First-principles data

At the r2SCAN+rVV10 level, LiBiTe2 (R-3m) shows a density of 6.67 g/cm³, an energy above competing phases of 4 meV/atom and a cohesive energy of 2.88 eV/atom.
According to DFT (r2SCAN), hafnium monohydride (HfH) (R-3m) has a density of 11.86 g/cm³, a cohesive energy of 4.74 eV/atom and a states at Fermi level of 0.338 per eV per atom.